Calculated properties

According to LAK ΔSCF on r2SCAN geometries, a Hf atom (bonded to 6 O at 2.01 to 2.23 Å and 1 Pt at 3.43 Å; 2.2 Å from the defect's centre; 2.6 Å into the monoclinic HfO2(010) from the electrode's outer plane) at an O vacancy (4.1 Å into the monoclinic HfO2(010) from the electrode's outer plane) in a stack of Pt(111)/monoclinic HfO2(010)/Pt(111) stack (remark: atoms' shifts narrowly missed their lab check; one small model of the interface; atoms move off their sites; the defect has rebonded away from its first site; the shift's zero is unsure by a few tenths of an eV; the frozen core made Hf's shifts 21% too large in test molecules) has a core-level Hf 4f binding-energy shift (relative to the mean line 3 to 5.5 Å from the metal in the monoclinic HfO2(010) without the defect) of -0.25 eV. According to PBEsol ΔSCF on HSE06+D3(BJ) geometries, a Hf atom (bonded to 5 O at 1.94 to 2.56 Å and 1 S at 2.93 Å; 2.0 Å from the defect's centre; 1.4 Å into the amorphous HfO2 from the interface) at an O dangling bond (backed by two Hf) (charge -1; 1.2 Å into the amorphous HfO2 from the interface) in a stack of amorphous HfO2 on monolayer WS2 (remark: atoms' shifts narrowly missed their lab check; one small model of the interface; the frozen core made Hf's shifts 21% too large in test molecules) has a core-level Hf 4f binding-energy shift (relative to the same atom without the defect) of -0.64 eV, an initial-state part of the Hf 4f shift (relative to the same atom without the defect) of -0.64 eV and a final-state (screening) part of the Hf 4f shift (relative to the same atom without the defect) of 0.00 eV. At the LAK ΔSCF on r2SCAN geometries level, a Hf atom (bonded to 6 O at 1.94 to 2.23 Å; 2.9 Å from the defect's centre; 3.0 Å into the monoclinic HfO2(010) from the electrode's outer plane) at H on O's site (2.0 Å into the monoclinic HfO2(010) from the electrode's outer plane) in a stack of monoclinic HfO2(010) sandwiched between TiN(001) electrodes with an excess of 7.5 O atoms/nm² (remark: atoms' shifts narrowly missed their lab check; one small model of the interface; includes a wider rearrangement of the stack; atoms move off their sites; the shift's zero is unsure by a few tenths of an eV; the frozen core made Hf's shifts 21% too large in test molecules) shows a core-level Hf 4f binding-energy shift (relative to the mean line 3 to 5.5 Å from the metal in the monoclinic HfO2(010) without the defect) of -0.21 eV. At the r2SCAN ΔSCF on HSE06+D3(BJ) geometries level, a Hf atom (bonded to 7 O at 2.02 to 2.29 Å; 2.1 Å from the defect's centre; 2.3 Å into the amorphous HfO2 from the interface) at an O dangling bond (backed by one Hf) (charge +1; 0.3 Å into the amorphous HfO2 from the interface) in a stack of HfO2 (amorphous) on WSe2 (monolayer) (remark: atoms' shifts narrowly missed their lab check; one small model of the interface; includes a wider rearrangement of the stack; atoms move off their sites; the frozen core made Hf's shifts 21% too large in test molecules) shows a core-level Hf 4f binding-energy shift (relative to the same atom without the defect) of 0.76 eV. According to PBEsol ΔSCF on r2SCAN geometries, the H-Ba pair (H_i–Ba_Hf) in monoclinic hafnium(IV) oxide (charge -3, on the O site with 3 Hf at 2.04 to 2.14 Å, atom: Hf with 7 O at 1.96 to 2.33 Å and 1 H at 2.03 Å, 2.0 Å from the defect) (remark: such values missed their lab check, which had only other elements; the frozen core may make Hf's shifts 10 to 20% too large) has a core-level Hf 4f binding-energy shift (relative to the perfect crystal) of -1.02 eV. According to HSE06 ΔSCF, a Hf atom (bonded to 6 O at 2.01 to 2.31 Å and 2 F at 2.24 to 2.52 Å; bonded to the added F; 0.2 Å into the amorphous HfO2 from the interface) at an O vacancy with added 2 F (charge 0; 1.4 Å into the amorphous HfO2 from the interface) in a stack of amorphous HfO2 on an amorphous InGa3Zn2O8 substrate (remark: atoms' shifts narrowly missed their lab check; one small model of the interface; includes a wider rearrangement of the stack; the frozen core made Hf's shifts 21% too large in test molecules) has a core-level Hf 4f binding-energy shift (relative to the mean line inside the amorphous HfO2 without the defect) of -0.16 eV. According to PBEsol ΔSCF on HSE06 geometries, a Hf atom (bonded to 6 O at 1.95 to 2.48 Å; 0.8 Å into the amorphous SiO2 from the SiO2/HfO2 interface nearest the channel's lower face) in a stack of HfO2/SiO2 gate stack on Si0.5Ge0.5(001) biaxially strained to Si (remark: atoms' shifts narrowly missed their lab check; one small model of the interface; the alloy is an ordered stand-in; a final state kept from drawing electrons into an empty level; the frozen core made Hf's shifts 21% too large in test molecules; includes this model's interface dipole) has a core-level Hf 4f binding-energy shift (relative to the mean line inside the amorphous HfO2) of 0.45 eV, an initial-state part of the Hf 4f shift (relative to the mean line inside the amorphous HfO2) of 0.23 eV and a final-state (screening) part of the Hf 4f shift (relative to the mean line inside the amorphous HfO2) of 0.22 eV. At the HSE06 ΔSCF on r2SCAN geometries level, the P-F pair (PSi–FO) in zircon-type hafnium(IV) silicate (charge 0, atom: Hf with 7 O at 2.10 to 2.26 Å and 1 F at 2.20 Å, 2.2 Å from the defect) (remark: such values missed their lab check, which had only other elements; the frozen core may make Hf's shifts 10 to 20% too large) shows a core-level Hf 4f binding-energy shift (relative to the perfect crystal) of 0.13 eV. At the PBEsol ΔSCF on r2SCAN geometries level, the O-Ta pair (O_i–Ta_Hf) in HfZrO4 (hafnium zirconate) (space group Pc, monoclinic) (polar orthorhombic phase, Hf and Zr in alternate (001) planes, charge -1, atom: Hf with 8 O at 2.05 to 2.36 Å, 4.2 Å from the defect) (remark: such values missed their lab check, which had only other elements; the frozen core may make Hf's shifts 10 to 20% too large) shows a core-level Hf 4f binding-energy shift (relative to the perfect crystal) of -0.08 eV. At the HSE06 ΔSCF level, a Hf atom (bonded to 6 O at 1.91 to 2.41 Å; 4.2 Å from the defect's centre; 4.1 Å into the amorphous HfO2 from the interface) at an O vacancy with added H (charge +3; 5.1 Å into the amorphous HfO2 from the interface) in a stack of amorphous HfO2 on amorphous InGaZn4O7 (remark: atoms' shifts narrowly missed their lab check; one small model of the interface; includes a wider rearrangement of the stack; atoms move off their sites; the passivant doesn't stay bonded at the defect; the defect has rebonded away from its first site; the frozen core made Hf's shifts 21% too large in test molecules) shows a core-level Hf 4f binding-energy shift (relative to the mean line inside the amorphous HfO2 without the defect) of 0.41 eV. At the HSE06 ΔSCF on r2SCAN geometries level, Al on Zr's site next to Hf on Zr's site in monoclinic ZrO2 (space group P21/c) (charge -1, atom: Hf with 7 O at 2.04 to 2.25 Å, part of the defect) (remark: such values missed their lab check, which had only other elements; the frozen core may make Hf's shifts 10 to 20% too large) shows a core-level Hf 4f binding-energy shift (relative to Hf on Zr's site at charge 0) of -0.25 eV. At the HSE06 ΔSCF on r2SCAN geometries level, the Hf-B pair (HfAl–BAl) in AlN (aluminium nitride) (charge +1, atom: Hf with 5 N at 2.02 to 2.87 Å, part of the defect) (remark: such values missed their lab check, which had only other elements; the frozen core may make Hf's shifts 10 to 20% too large) shows a core-level Hf 4f binding-energy shift (relative to Hf on Al's site at charge +1) of -0.01 eV. According to HSE06 ΔSCF, a Hf atom (bonded to 7 O at 1.96 to 2.69 Å; 2.3 Å from the defect's centre; 2.0 Å into the amorphous HfO2 from the interface at the Ga face (0001) of GaN) at an O vacancy (charge +2; 2.5 Å into the amorphous HfO2 from the interface at the Ga face (0001) of GaN) in a stack of HfO2 on GaN(0001) (remark: atoms' shifts narrowly missed their lab check; one small model of the interface; the frozen core made Hf's shifts 21% too large in test molecules) has a core-level Hf 4f binding-energy shift (relative to the mean line inside the amorphous HfO2 without the defect) of 0.77 eV. At the HSE06 ΔSCF level, a Hf atom (bonded to 5 O at 1.91 to 2.21 Å and 1 H at 2.35 Å; bonded to the added H; 2.9 Å into the amorphous Hf0.5Zr0.5O2 from the SiO2/Hf0.5Zr0.5O2 interface nearest the channel's lower face) at interstitial H (charge -1; 4.7 Å into the amorphous Hf0.5Zr0.5O2 from the SiO2/Hf0.5Zr0.5O2 interface nearest the channel's lower face) in a stack of Hf0.5Zr0.5O2/SiO2/Si(001) (remark: atoms' shifts narrowly missed their lab check; one small model of the interface; without the defect, a final state kept from drawing electrons into an empty level; a final state kept from drawing electrons into an empty level; the frozen core made Hf's shifts 21% too large in test molecules) shows a core-level Hf 4f binding-energy shift (relative to the same atom without the defect) of -0.13 eV. According to HSE06 ΔSCF, a Hf atom (bonded to 6 O at 1.99 to 2.22 Å; 2.4 Å from the defect's centre; 1.7 Å into the amorphous HfO2 from the interface) at an O vacancy (charge +2; 0.1 Å into the amorphous Al2O3 from the interface) in a stack of amorphous HfO2 on amorphous Al2O3 (remark: atoms' shifts narrowly missed their lab check; one small model of the interface; includes a wider rearrangement of the stack; atoms move off their sites; a lower structure may be missing; the frozen core made Hf's shifts 21% too large in test molecules) has a core-level Hf 4f binding-energy shift (relative to the same atom without the defect) of 0.37 eV. According to r2SCAN ΔSCF on HSE06 geometries, a Hf atom (bonded to 7 O at 1.97 to 2.82 Å and 1 Cl at 3.03 Å; bonded to the added Cl; 2.0 Å into the amorphous HfO2 from the interface) at a Ge dangling bond (backed by three Ge) with added Cl (charge 0; 0.2 Å into the amorphous HfO2 from the interface) in a stack of HfO2 on Ge(001) (remark: atoms' shifts narrowly missed their lab check; one small model of the interface; includes a wider rearrangement of the stack; the frozen core made Hf's shifts 21% too large in test molecules) has a core-level Hf 4f binding-energy shift (relative to the mean line inside the amorphous HfO2 without the defect) of 0.56 eV. At the HSE06 ΔSCF level, a Hf atom (bonded to 5 O at 1.96 to 2.32 Å and 1 Zr at 3.63 Å; 2.1 Å from the defect's centre; 0.9 Å into the amorphous Hf0.5Zr0.5O2 from the interface) at an O vacancy (charge 0; 2.7 Å into the amorphous Hf0.5Zr0.5O2 from the interface) in a stack of amorphous Hf0.5Zr0.5O2 on an amorphous SiO2 substrate (remark: atoms' shifts narrowly missed their lab check; one small model of the interface; the frozen core made Hf's shifts 21% too large in test molecules) shows a core-level Hf 4f binding-energy shift (relative to the mean line inside the amorphous Hf0.5Zr0.5O2 without the defect) of -0.93 eV. According to LAK ΔSCF on r2SCAN geometries, a Hf atom (bonded to 1 H at 2.01 Å and 5 O at 2.04 to 2.37 Å; bonded to the added H; 2.9 Å into the monoclinic HfO2(001) from the electrode's outer plane) at H on O's site (1.6 Å into the monoclinic HfO2(001) from the electrode's outer plane) in a stack of (001)-oriented monoclinic HfO2 between (001)-oriented Ti3AlC electrodes (remark: atoms' shifts narrowly missed their lab check; one small model of the interface; the stack's own moments are left out; without the defect, a final state screened by an electron from the metal, up to 1 eV under the poorly screened one; a final state screened by an electron from the metal, up to 1 eV under the poorly screened one; the frozen core made Hf's shifts 21% too large in test molecules) has a core-level Hf 4f binding-energy shift (relative to the same atom without the defect) of -0.64 eV. At the HSE06 ΔSCF level, a Hf atom (bonded to 5 O at 1.93 to 2.77 Å and 1 Si at 2.79 Å; 1.6 Å from the defect's centre; 1.7 Å into the amorphous HfSiO4 from the interface) at an O vacancy (charge 0; 0.4 Å into the amorphous HfSiO4 from the interface) in a stack of HfSiO4-on-silicon system with (001) substrate orientation (remark: atoms' shifts narrowly missed their lab check; one small model of the interface; the frozen core made Hf's shifts 21% too large in test molecules) shows a core-level Hf 4f binding-energy shift (relative to the same atom without the defect) of -0.67 eV. According to PBEsol ΔSCF on r2SCAN geometries, Hf on Ga's site next to interstitial O in beta-Ga2O3 (space group C2/m) (charge +1, on the Ga site with 6 O at 1.94 to 2.07 Å and the O site with 3 Ga at 1.84 to 1.94 Å, atom: Hf with 7 O at 2.03 to 2.18 Å, part of the defect) (remark: such values missed their lab check, which had only other elements; the frozen core may make Hf's shifts 10 to 20% too large) has a core-level Hf 4f binding-energy shift (relative to Hf on Ga's site at charge +1) of -0.07 eV. According to PBEsol ΔSCF on HSE06 geometries, a Hf atom (bonded to 6 O at 2.06 to 2.42 Å; 2.1 Å from the defect's centre; 6.8 Å into the amorphous HfO2 from the interface) at an O vacancy (charge 0; 5.3 Å into the amorphous HfO2 from the interface) in a stack of HfO2-on-silicon system with (001) substrate orientation (remark: atoms' shifts narrowly missed their lab check; one small model of the interface; the frozen core made Hf's shifts 21% too large in test molecules) has a core-level Hf 4f binding-energy shift (relative to the mean line inside the amorphous HfO2 without the defect) of -0.49 eV, an initial-state part of the Hf 4f shift (relative to the mean line inside the amorphous HfO2 without the defect) of -0.01 eV and a final-state (screening) part of the Hf 4f shift (relative to the mean line inside the amorphous HfO2 without the defect) of -0.48 eV. According to HSE06 ΔSCF on r2SCAN geometries, the N-Hf pair (NO–HfAl) in rhombohedral lanthanum aluminium oxide (space group R-3c, rhombohedral) (charge 0, atom: Hf with 1 N at 1.98 Å and 5 O at 2.03 to 2.09 Å, part of the defect) (remark: such values missed their lab check, which had only other elements; the frozen core may make Hf's shifts 10 to 20% too large) has a core-level Hf 4f binding-energy shift (relative to Hf on Al's site at charge +1) of -0.89 eV.